First-principles data

TiAg2In (space group P2/m) was studied in vdW-DF, where its ΔH_f equals 0.08 eV/atom.

Within MS1, NbTiN2 (space group Pmc21) (remark: doubtful: it includes the strain energy of another functional's geometry) is found to have a ΔH_f of -1.27 eV/atom.